* gaseous WOCl2, 10 Pa in N₂ carrier gas at 100 Pa: unimolecular rate theory on ωB97M-V//PBE0-D3(BJ) (remark: this method missed its lab check on main-group rates; a ground state's spin is unsure) log10 of an upper bound on the total one-step unimolecular decomposition rate in s⁻¹ (100 °C) -48.7, log10 of an upper bound on the total one-step unimolecular decomposition rate in s⁻¹ (200 °C) -35.7, log10 of an upper bound on the total one-step unimolecular decomposition rate in s⁻¹ (300 °C) -27.3, log10 of an upper bound on the total one-step unimolecular decomposition rate in s⁻¹ (400 °C) -21.5
* non-crystalline Si₃N₄ with 4.3 surface NH₂ and 4.3 surface NH per square nanometer, reaction N-H* + HfCp2Me2 → N-Hf(C5H5)Me2* + CpH (HfCp2Me2 = bis(cyclopentadienyl)dimethylhafnium), surface cell area 1.16 nm², p = 10 Pa: transition-state theory on optB88-vdW//r2SCAN+rVV10 (remark: r2SCAN+rVV10 missed its lab check on sticking probabilities; an approximate top, which may be no true saddle; its edge-sharing tetrahedra may be unusually reactive; one patch of a glass that a learned potential made; the slab has a lower form; with estimated vibrations) log10 of the rate constant of the reaction from the adsorbed state in s⁻¹ (250 °C) -5.5
* InAs (space group F-43m) doped with Al to 1.1×10²¹ cm⁻³ (6.25% substitution of In), periodically repeated neutral impurity, at the pure host's r2SCAN+rVV10 lattice constants, SOC not included: LAK on r2SCAN geometries (remark: not checked against measurements) dopant scattering potential for electrons (rms matrix element times cell volume, between states 1.03 Å⁻¹ apart and 1.19 eV from the band edge) 10 eV Å³
* bare (0001)-oriented ruthenium surface, ordered monolayer of the amine C4H11N (R-NH2 → RNH2*, R = butyl), coverage 4.54 molecules nm⁻², 2 per surface cell: rev-vdW-DF2 (remark: not checked against measurements) reaction energy per molecule (from the uncoated surface and the gas, negative if favourable) -1.30 eV, reaction energy per area (from the uncoated surface and the gas, negative if favourable) -5.9 eV/nm², work function of the uncoated surface 5.33 eV
* a shorted capacitor of tetragonal (P4mm) PbTiO3 (001) between VO2-ended SrVO3(001) electrodes, 17 cation planes thick, ending in PbO, cubic perovskite SrVO3 strained to fit the film, abrupt single-domain model, at the interface that the polarization points away from: r2SCAN+rVV10 (remark: not checked against measurements) distance from the film's outermost cations to the electrode's first plane 2.19 Å, buckling of the electrode's first plane 0.12 Å, Bader charge of the nearer half of the electrode 0.46 e/nm², mean Bader charge of the film's outermost O -1.13 e, greatest height of the film's O beyond its outermost cations 0.34 Å
* amorphous In-Zn-O with In:Zn = 1:2, O atom (bonded to 1 In and 2 Zn; 2.69 Å from the defect) at interstitial H (charge -1; as a hydroxyl; nearest metals Zn at 2.3 Å, Zn at 2.6 Å, Zn at 2.6 Å, Zn at 2.6 Å and Zn at 2.7 Å): r2SCAN meta-GGA (remark: not checked against measurements; a learned potential made the glass; it may ionize in a larger cell; metals trap two of the electrons, and in HSE06 such forms are almost never as stable as charge +1; without the cell's charged background, about 0.2 eV higher per unit of positive charge; with the core hole its sign may differ) initial-state O 1s binding-energy shift (relative to its element's mean in the defect-free film) -0.39 eV, initial-state O 1s binding-energy shift (relative to the same atom without the defect) 0.00 eV
* bare amorphous HfO2, reaction MoCl5 → MoCl4* + Cl* at a full inhibitor layer of butanethiol (bound by BuSH → C4H9S* + H*; 0.8 per nm²), 1.19 nm² cell, gas at 10 Pa: transition-state theory on rev-vdW-DF2//r2SCAN+rVV10 (remark: not checked against measurements; from a constrained structure, not a true saddle; its electronic state is in doubt; one patch of a glass that a learned potential made; the product can fall back, so it assumes a further step that takes 1 s; with estimated vibrations) log10 of the net rate per site in s⁻¹, ignoring competing reactions (250 °C) 2.4, log10 of the net rate per site in s⁻¹, ignoring competing reactions (400 °C) 1.9, log10 of the net rate per site in s⁻¹, ignoring competing reactions (550 °C) 1.4
* Hf(NMe2)4 adsorbed on fluorinated β-Ga2O3(010), with 2.9 terminal F and 8.7 bridging F per nm², not dissociated, surface concentration 0.73E14 cm-2: r2SCAN+rVV10 (remark: the surface is metastable, as it has a lower form; a bond of the surface opens) deformation energy of the surface 2.15 eV, deformation energy of the adsorbate 1.79 eV, interaction energy of the deformed adsorbate and surface -7.95 eV, nonlocal dispersion term of the adsorption energy -0.98 eV
* HfCl4 adsorbed on zinc-blende ZnS(110), with one H2S for each top Zn, a third of them split into SH and H, not dissociated, surface concentration 0.82E14 cm-2: r2SCAN+rVV10 (remark: at best metastable, as a reacted form is lower in r2SCAN+rVV10) shortest bond from adsorbate Hf to surface S 2.75 Å, shortest hydrogen bond (S-H···Cl, from the surface's H to the acceptor) 2.36 Å, largest change in Hf-Cl bond length on adsorption 0.056 Å
* gaseous SeS, name: selenium monosulfide: binary-encounter-Bethe (BEB) theory on Hartree-Fock orbitals with an ωB97M-V threshold (remark: not checked against measurements) total electron-impact ionization cross section at 10 eV 0.172 Å², total electron-impact ionization cross section at 12 eV 0.863 Å², total electron-impact ionization cross section at 15 eV 2.16 Å², total electron-impact ionization cross section at 20 eV 4.13 Å², total electron-impact ionization cross section at 30 eV 6.39 Å², total electron-impact ionization cross section at 50 eV 7.77 Å²
* gas-phase dissociative ionization e⁻ + Sb(vinyl)Cl2 → SbCl2 + C2H3⁺ + 2 e⁻: CCSD(T)//ωB97X-D3(BJ) (remark: not checked against measurements) thermochemical threshold energy at 0 K 11.46 eV
* amorphous InGaZnO4 (cooled at 270 K/ps), defect-free: r2SCAN meta-GGA (remark: such values missed their lab check; a learned potential made the glass) mean size of the quadrupole coupling C_Q of ⁶⁷Zn (highest of 8 quenched samples) 26.3 MHz, scatter (1σ) of the mean size of the quadrupole coupling C_Q of ⁶⁷Zn (over 8 quenched samples) 2.3 MHz, mean size of the quadrupole coupling C_Q of ⁷¹Ga (mean over 8 quenched samples) 16.8 MHz, mean size of the quadrupole coupling C_Q of ⁷¹Ga (lowest of 8 quenched samples) 15.3 MHz, mean size of the quadrupole coupling C_Q of ⁷¹Ga (highest of 8 quenched samples) 19.1 MHz, scatter (1σ) of the mean size of the quadrupole coupling C_Q of ⁷¹Ga (over 8 quenched samples) 1.1 MHz